Computed values

[harmonic transition-state theory on r2SCAN+rVV10//rev-vdW-DF2] Ru(CO)₃* dissociation into Ru(CO)₂* and CO* on Ru(101̄5) (remark: the same calculation in rev-vdW-DF2 missed its lab check on barriers): log10 of the forward rate constant in s⁻¹ (200 °C) = 12.8, log10 of the forward rate constant in s⁻¹ (300 °C) = 12.8, log10 of the forward rate constant in s⁻¹ (400 °C) = 12.9, log10 of the backward rate constant in s⁻¹ (300 °C, per site at unit coverages) = 10.2
[HSE06-D3(BJ)//r2SCAN+rVV10] clean (112̄0) surface of AlN, reaction SiH4(g) → SiH3* + H* (dissociative adsorption; SiH3 goes to the N atom and H to the Al atom) at two bonded surface atoms (bare Al and bare N), 1.07 nm² surface cell (remark: r2SCAN+rVV10 missed its lab check on barriers): activation barrier (from the adsorbed state) = 0.07 eV, transition-state energy (relative to the separated reactants) = -0.97 eV, reverse barrier = 0.95 eV
[optB88-vdW//rev-vdW-DF2] reaction MoCp(NH)* → Mo(Cp)* + NH* on Mo/N-terminated β-Mo2N(001) (remark: this method puts whole depositions too far uphill): reaction energy (each species adsorbed separately) = 0.53 eV
[ωB97M-V//ωB97X-D3(BJ)] gas-phase dissociative ionization e⁻ + GeCp2 → GeCp⁺ + Cp + 2 e⁻ (remark: not checked against measurements): thermochemical threshold energy at 0 K = 7.72 eV
[PW6B95-D3(BJ)//ωB97X-D3(BJ)] the product complex of the gas-phase reaction Si(CH3)2(N(CH3)2)2 + SiH(OSiH3)3 → SiH(CH3)2(N(CH3)2) + Si(OSiH3)3(N(CH3)2), singlet; second reactant: a molecular model of a hydride; surface modeled: silica (remark: not checked against measurements): enthalpy at 298 K relative to the separated reactants = -38.1 kJ/mol
[HSE06] interstitial H near the interface of GeO2 on Ge(001), 2.4 Å into the amorphous GeO2 from interface 1, bonded to 1 O at charge +1, bonded to 1 O at charge -1 (remark: one site in one model; the H stays a proton, with its electrons on the stack's own atoms; this method missed its lab check): vertical level above valence band of Ge (charge 0 to -1) = 0.46 eV, relaxation energy after the vertical transition (charge 0 to -1) = 0.43 eV, mass-weighted displacement ΔQ between the charge states (0/-1) = 5.2 amu^½ Å
[PBE0-D3(BJ)//ωB97X-D3(BJ)] gaseous Ru(OMe)3, name: trimethoxoruthenium: electronic energy of the quartet relative to the doublet = 0.44 eV
[RPBE//rev-vdW-DF2] the reaction acac* + CH3CH2OH* → Hacac* + CH3CH2O* on Co(0001), Hacac: acetylacetone (enol), acac: acetylacetonate (remark: not checked against measurements): reaction energy (each species adsorbed separately) = 0.04 eV
[HSE06 on r2SCAN geometries] amorphous InGaZnO4 of low density (4.75 g/cm³), O atom (bonded to 1 In, 1 Ga and 1 Zn at 1.82 to 2.19 Å), defect-free, quenched sample 1 (remark: such values missed their lab check; a learned potential made the glass): quadrupole coupling C_Q of ¹⁷O = 5.44 MHz
[scalar-relativistic PBE0] an isolated pair of neutral Na and Ta atoms, lowest electronic state found, head-on collision, by centre-of-mass energy (remark: not checked against measurements): distance of closest approach (at 300 eV) = 0.736 Å, distance of closest approach (at 1000 eV) = 0.524 Å, distance of closest approach (at 3000 eV) = 0.3602 Å
[harmonic transition-state theory on rev-vdW-DF2] surface reaction CH₃CCCCH₃* + O* ⟶ CH₃CCCCH₂* + OH* on the Mo(110) slab (remark: this method missed its lab check on barriers): log10 of the forward rate constant in s⁻¹ (200 °C, per site at unit coverages) = -1.6, log10 of the forward rate constant in s⁻¹ (300 °C, per site at unit coverages) = 0.9, log10 of the forward rate constant in s⁻¹ (400 °C, per site at unit coverages) = 2.6, log10 of the backward rate constant in s⁻¹ (300 °C, per site at unit coverages) = 9.6
[HSE06 on r2SCAN+rVV10 geometries] polar orthorhombic (Pca21) ZrO2 with In on 6.25% of the cation sites and compensating vacancies on 1.56% of the O sites, (001) film at +2% biaxial strain, one quasi-random Zr30In2O63 cell (remark: not checked against measurements): calculated band gap (counting any defect levels) = 4.92 eV
[transition-state theory on ωB97M-V//r2SCAN+rVV10] hydroxylated monoclinic ZrO₂(1̄11) facet bearing 4.5 bridging OH groups per square nanometer, reaction HfCpCl3 → Hf(C5H5)Cl2* + Cl* (HfCpCl3 = trichloro(cyclopentadienyl)hafnium), 1.33 nm² supercell, gas pressure 10 Pa (remark: r2SCAN+rVV10 missed its lab check on sticking probabilities; includes a rearrangement of the surface; the product can fall back, so it assumes a further step that takes 1 s): log10 of the net rate per site in s⁻¹, ignoring competing reactions (150 °C) = 2.2, log10 of the net rate per site in s⁻¹, ignoring competing reactions (250 °C) = 1.9, log10 of the net rate per site in s⁻¹, ignoring competing reactions (350 °C) = 1.5, log10 of the net rate per site in s⁻¹, ignoring competing reactions (450 °C) = 1.2
[r2SCAN] a-In–Ga–Zn–O with cation ratio In:Ga:Zn = 1:1:4, O atom (bonded to 1 In and 3 Zn; 2.76 Å from the defect) at interstitial H (charge -1; as H on metal; nearest metals Zn at 1.6 Å, Zn at 1.8 Å, In at 2.9 Å, Zn at 3.0 Å and In at 3.3 Å) (remark: not checked against measurements; a learned potential made the glass; usually not the lowest form at this charge; without the cell's charged background, about 0.2 eV higher per unit of positive charge; with the core hole its sign may differ): initial-state O 1s binding-energy shift (relative to its element's mean in the defect-free film) = 0.18 eV, initial-state O 1s binding-energy shift (relative to the same atom without the defect) = -0.10 eV
[r2SCAN+rVV10] amorphous Al2O3 with 7.2 F per nm², surface Al atom (bonded to 4 O and F, and to O of the adsorbate; 1.9 Å below the adsorbate-free surface's top heavy atom) beside intact adsorbed N2O, coverage 0.90 per nm² (remark: one small patch, and a learned potential made the glass; the surface is metastable, as it has a lower form): shortest bond length Al-O = 1.82 Å, longest bond length Al-O = 1.99 Å, bond length Al-F = 1.82 Å, bond length Al-O (to the adsorbate) = 2.11 Å
[r2SCAN+rVV10] clean (110) surface of AlAs, reaction Sb (adatom) + As (top layer) → Sb (top layer) + As (adatom) (an adatom's exchange into the top layer), 1.36 nm² surface cell (remark: not checked against measurements; a lower path may exist): activation barrier = 1.43 eV, reverse barrier = 0.84 eV
[ωB97M-V/SMD//B3LYP-D4] Si(SiH₃)₃-H + HO₂⁻ reaction (aqueous Si-H oxidation, cluster model of Si), 3 additional explicit water molecules, 1 M etchant, stepwise oxidation (remark: this method missed its lab check; probably too high, as this functional overestimates saddles with a long O-O bond): electronic energy of the second transition state relative to the separated reactants (H-O forms, Si-H breaks, O-O breaks and H transfer) = 39.7 kJ/mol
[B3LYP-D4/C-PCM] second transition state in the aqueous cleavage of the Si-N bond of Si(NH2)2-NH in the ring Si(NH2)2NH(SiH2NH) (a cluster model of silicon nitride) by F⁻, 3 further explicit waters, etchant at 1 mol/L, associative path; at this point: H transfer: Si-N distance (bond to the leaving group) = 2.012 Å, magnitude of the imaginary frequency = 1034 cm-1
[rev-vdW-DF2] step Rh(CH₂CHCH₂)₃* + H* → Rh(CH₂CHCH₂)₂* + CH₃CHCH₂* on Rh(111) with a preadsorbed H coverage of 12.7 nm⁻², surface cell area 1.57 nm² (remark: this method missed its lab check on clean surfaces' barriers; the path may rise further; only an estimate, as no saddle converged): activation barrier from the separately adsorbed reactants = 0.47 eV
[PBEsol] a single S adatom on Pt(111) (remark: the same calculation in r2SCAN+rVV10 missed its lab check on barriers): hopping diffusion barrier in the easiest direction = 0.728 eV
[rev-vdW-DF2] layer of adsorbed NO on Si/Ti-terminated C54-phase TiSi₂(131) (lattice parameters a < b < c), surface cell area 1.11 nm² (remark: at best metastable in rev-vdW-DF2): work function (9.0 per nm²) = 6.50 eV, mean Bader charge per adsorbate (9.0 per nm²) = -1.71 e
[ωB97M-V/C-PCM//B3LYP-D4] the aqueous cleavage of the Si-O bond of Si(OH)2-O in the ring Si(OH)2O(SiH2O)4 (a cluster model of SiO2) by H3PO4, 3 further explicit waters, etchant at 1 mol/L, associative path (remark: this method missed its lab check): Gibbs energy of the reactant complex relative to the separated reactants (25 °C) = 9.6 kJ/mol, Gibbs energy of the first intermediate relative to the separated reactants (adduct, 25 °C) = 53.1 kJ/mol, Gibbs energy of the second transition state relative to the separated reactants (H transfer, 25 °C) = 60.7 kJ/mol, Gibbs energy of the second intermediate relative to the separated reactants (adduct, 25 °C) = 60.9 kJ/mol, Gibbs energy of the third transition state relative to the separated reactants (Si-O breaks, 25 °C) = 62.9 kJ/mol, Gibbs energy of the product complex relative to the separated reactants (25 °C) = 22.0 kJ/mol
[r2SCAN + SOC + Boltzmann transport with a constant relaxation time] Pt₂ZrIn [Fm3̄m], crystal structure from r2SCAN (remark: the same calculation in r2SCAN missed its lab check on Hall coefficients for a constant mean free path; the lattice has imaginary phonons at 295 K in one or more functionals): ordinary weak-field Hall coefficient at 295 K (negative if electron-like) = -0.054 ×10⁻¹⁰ m³/C
[r2SCAN+rVV10//rev-vdW-DF2] Al(C₂H₅)₃* + ScCl₃* -> Al(C₂H₅)₃Cl* + ScCl₂* on Al/Sc-terminated Al₃Sc (111) (remark: the same calculation in rev-vdW-DF2 missed its lab check; the saddle is only one stage's, and another may be higher; DFT didn't follow the whole path): activation barrier from the separately adsorbed reactants = 1.42 eV